Sc3Hf5P8 (R-3m, rhombohedral) by hybrid DFT (HSE06) → bulk modulus 134 GPa
CdHg6SeTe6 (Imm2) by DFT (r2SCAN) → bulk modulus 41 GPa
BaY2S3 (P-3m1, trigonal) by DFT (PBEsol) → bulk modulus 80 GPa
Fe4CoNi11 (P4/mmm) by DFT (PBEsol) → bulk modulus 229 GPa
AgBSe2 (P-1) by PET-MAD-S 1.6+D3(BJ) (machine-learned potential) → bulk modulus 17 GPa
WMo2Co2 (I4mm, tetragonal) by DFT (PBEsol) → bulk modulus 238 GPa
ordered KI0.5Cl0.5 (P4/mmm, tetragonal) by DFT (PBEsol) → bulk modulus 15 GPa
Ga4AlP3As2 (R3m, rhombohedral) by DFT (PBEsol) → bulk modulus 79 GPa
Cd2ZnSeTe2 (Cm, monoclinic) by MACE-MPA-0 (machine-learned potential) → bulk modulus 40 GPa
Fe3Co2Pt4Ni (Pmm2, orthorhombic) by DFT (PBEsol) → bulk modulus 234 GPa
VRuTe3 (R-3) by PET-OMat-S (machine-learned potential) → bulk modulus 62 GPa
BaPb2SrO4 (Cmmm, orthorhombic) by hybrid DFT (HSE06) → bulk modulus 91 GPa
SrPtZn (P-62m) by DFT-LDA → bulk modulus 80 GPa
Nb5Fe (C2/m, monoclinic) by DFT (PBEsol) → bulk modulus 196 GPa
Pd4Cu3Al2 (P-3m1, trigonal) by DFT (PBEsol) → bulk modulus 178 GPa
Rh3Cu4Ni (Cmmm, orthorhombic) by SevenNet-l3i5 (machine-learned potential) → bulk modulus 174 GPa
MgAl2SeS3 (Cm, monoclinic) by PET-OMat-S+D3(BJ) (machine-learned potential) → bulk modulus 46 GPa
InGaLu2O6 (C2/m, monoclinic) by MACE-MPA-0 (machine-learned potential) → bulk modulus 168 GPa
Pt2Cu3 (P4_2/m, tetragonal) by MEAM (force field) → bulk modulus 174 GPa
Ag3Al5 (P4/mmm) by DFT (PBEsol) → bulk modulus 97 GPa
Sn4Hg2Se2STe3 (Pm) by PET-MAD-S 1.6 (machine-learned potential) → bulk modulus 38 GPa
Nb2Rh (I4/mcm, tetragonal) by DFT (PBEsol) → bulk modulus 219 GPa
AgInTeSe (Pc) by PET-OMat-S (machine-learned potential) → bulk modulus 39 GPa
Al2Se2Te (Immm, orthorhombic) by DFT (PBEsol) → bulk modulus 51 GPa
CaZrNbVO8 (I-4m2, tetragonal) by DFT (PBEsol) → bulk modulus 144 GPa
Ag6Cu (Immm, orthorhombic) by DFT (PBEsol) → bulk modulus 124 GPa
C1b MnPtSn by SevenNet-l3i5 (machine-learned potential) → bulk modulus 105 GPa
Pd4Cd4Ag (Imm2, orthorhombic) by MACE-MPA-0 (machine-learned potential) → bulk modulus 92 GPa
Ba2SrS3 (P-3m1, trigonal) by PET-MAD-S 1.6 (machine-learned potential) → bulk modulus 47 GPa
BaIr2BAs (I4mm, tetragonal) by DFT (PBEsol) → bulk modulus 102 GPa
Ti4TaRu3Cu2 (R3m, rhombohedral) by DFT (PBEsol) → bulk modulus 203 GPa
La2Fe3CoAs2N2 (Cm, monoclinic) by MACE-MPA-0 (machine-learned potential) → bulk modulus 93 GPa